Calculated properties

formula; space group; theory; result
K2NaZrSeBrF4; I4mm; SCAN; "calculated Eg (direct) 4.15 eV; calculated band gap with SOC 3.94 eV"
Ag2TeO3; P2_1/c; HSE06; "calculated Eg (direct) 3.42 eV; ρ 6.72 g cm⁻³; energy relative to competing phases 41 meV atom⁻¹"